LuAP (space group #155) by GGA-PBEsol → minimum optical phonon frequency ω_min at the Γ point (imaginary modes negative) 139.2 cm^-1, average κL at 300 K 4.795 W m⁻¹ K⁻¹, lattice contribution to the thermal conductivity normal to the c axis at 300 K 5.059 W m⁻¹ K⁻¹, lattice thermal conductivity in the c direction at 300 K 4.267 W m⁻¹ K⁻¹, κl,avg (300 K, no isotope scattering) 4.795 W m⁻¹ K⁻¹ [experiment: LuAlO3 (perovskite, Pnma): thermal conductivity = 11 W/(m K) (298 K, undoped, average of literature values), thermal conductivity = 11 W/(m K) (single crystal, 298 K, undoped, approximate average of literature data), thermal conductivity = 11 W/(m K) (single crystal, undoped, approximate literature average)]
SrMg₂Sb₂O₈ (space group #148) by GGA-PBEsol → minimum optical phonon frequency ω_min at the Γ point (imaginary modes negative) -84.32 cm^-1, relative permittivity εr (electronic contribution, averaged over directions) 3.832, zero-frequency electronic refractive index (directional average) 1.958, signed birefringence (nε − nω) -0.029
Au₂ZnSnS₄ (space group #121), on the lattice of Ag2ZnSnS4 by r²SCAN → minimum optical phonon frequency ω_min at the Γ point (imaginary modes negative) -56.37 cm^-1
KGeO₆I (space group #149) by r²SCAN → minimum optical phonon frequency ω_min at the Γ point (imaginary modes negative) 108.2 cm^-1, relative permittivity εr (electronic contribution, averaged over directions) 2.897, zero-frequency electronic refractive index (directional average) 1.702, signed birefringence (nε − nω) -0.252
ScIn2GaN4 (space group C2/m), +3% biaxial strain in the (010) plane, other dimensions held by r²SCAN → minimum optical phonon frequency ω_min at the Γ point (imaginary modes negative) -107.1 cm^-1
Ba₂AuSi (space group #160) by GGA-PBEsol → minimum optical phonon frequency ω_min at the Γ point (imaginary modes negative) 57.44 cm^-1, ab-plane electron-phonon resistivity at 300 K 66.64 micro-ohm cm, phonon resistivity ρph parallel to c at T = 300 K 134.8 micro-ohm cm, electron-phonon coupling strength λ 0.546, 300 K electron mean free path 4.184 nm
WIr₇ (space group #225) by SevenNet-0 (machine-learned potential) → minimum optical phonon frequency ω_min at the Γ point (imaginary modes negative) -49.58 cm^-1
SrSF₆ (space group #5) by PET-MAD-S 1.6+D3(BJ) (machine-learned potential) → minimum optical phonon frequency ω_min at the Γ point (imaginary modes negative) 61.45 cm^-1